First-principles data

Calculations on In2CaSb2 [R-3m] with r2SCAN+rVV10 yield an electric field gradient Vzz at Ca of 0.61 ×10²¹ V/m², a calcium electric field gradient (EFG) asymmetry parameter of 0.00, a Ca quadrupolar coupling constant CQ (absolute value) of 0.603 MHz, a highest pure quadrupole resonance frequency of calcium of 0.129 MHz, an electric field gradient Vzz at In of -8.97 ×10²¹ V/m² and an indium electric field gradient (EFG) asymmetry parameter of 0.00.

With r2SCAN, we obtain for ReCeH9 [P63/mmc] an electric field gradient Vzz at Re of -0.90 ×10²¹ V/m², a rhenium electric field gradient (EFG) asymmetry parameter of 0.00, a Re quadrupolar coupling constant CQ (absolute value) of 42.0 MHz and a highest pure quadrupole resonance frequency of rhenium of 12.6 MHz.